- CInLu3 (Pm-3m): DFT (r2SCAN) calculated energy gap 0.00 eV
- LiTlSn (F-43m): DFT (r2SCAN) magnetic moment 0.00 μ_B/atom
- LiLu5O12Ti2 (Cc): r²SCANh magnetic moment 0.00 μ_B/atom
- ZrCoSi (Pnma), no spin: DFT (r2SCAN) cell volume per atom 14.6 Å³ per atom